DFT results

(1 0 0) intermetallic La<sub>5</sub>In<sub>3</sub> surface (I4/mcm), 12.7 Å slab
functional: DFT (r2SCAN)
density of states within about 0.2 eV of the Fermi level: 1.052 states/eV per atom

CrFe2Al (P4/mmm), (110) surface, 5.9 Å film
functional: rev-vdW-DF2
density of states within about 0.2 eV of the Fermi level: 1.056 states/eV per atom
largest spin moment on one atom: 0.000 μB

(1 1 0) intermetallic TiNbWAl surface (F-43m), 11.2 Å slab
functional: r2SCAN+SOC
density of states within about 0.2 eV of the Fermi level: 0.610 states/eV per atom

intermetallic TiVMoPt (F-43m)
functional: MS0
density of states within about 0.2 eV of the Fermi level: 1.046 states/eV per atom
mean Fermi velocity: 2.529 10⁵ m/s